First-principles data

With r²SCAN+rVV10, we obtain for AbA-BcB-CaC-AbA stacked 4-layer MoS2 (stacking listed bottom to top, anions in uppercase, symmetric dual-gate doping, electronic temperature 300 K, fixed atomic positions) (remark: not checked against measurements) a share of the carriers on layer 3 from the bottom with 1×10¹³ holes per cm² of 0.45, a share of the carriers on layer 4 from the bottom with 1×10¹³ holes per cm² of 0.20, a share of the carriers on layer 1 from the bottom with 0.3×10¹³ holes per cm² of 0.05, a share of the carriers on layer 2 from the bottom with 0.3×10¹³ holes per cm² of 0.28, a share of the carriers on layer 3 from the bottom with 0.3×10¹³ holes per cm² of 0.47 and a share of the carriers on layer 4 from the bottom with 0.3×10¹³ holes per cm² of 0.19.